Crystal  Symmetry  Method  Theoretical density [g/cm^3]  Formation energy with respect to competing phases [meV/atom]  Cohesion energy [eV/atom]  N(EF) [per eV per atom]
Pa2Ti  R-3m  DFT-PBE  12.61  60  6.33  2.10